{"formula": "Al5As4Sb", "sg": "I-4m2", "case": "+0.5% uniaxial strain along [001]", "xc": "r2SCAN meta-GGA", "mean atomic volume [Å3/atom]": 24.2}
{"formula": "Ba2HfS2Se2", "sg": "I4/mmm", "xc": "r2SCAN meta-GGA", "remark": "doubtful", "directionally averaged hole effective mass (harmonic mean) [m_0]": 0.844}